Calculated properties

Q: What does r2SCAN meta-GGA give for cubic InZnAuHf [F-43m, no. 216]?
A: The mean free path of electrons at 300 K is 4.367 nm.

Q: What does DFT (PBEsol) give for Rh2LiSi2 [P4/mbm] (on the lattice of Rh2PdSi2)?
A: The mean free path of electrons at 300 K is 8.504 nm.

Q: What does DFT (PBEsol) give for WTa [Fd-3m]?
A: The mean free path of electrons at 300 K is 11.44 nm.

Q: What does r2SCAN meta-GGA give for cubic InCa3O [Pm-3m, no. 221] (under 2 GPa pressure)?
A: The mean free path of electrons at 300 K is 5.244 nm.

Task: estimate the DFT (PBEsol) result for hexagonal tantalum diboride.
Answer: mean free path of electrons at 300 K 6.662 nm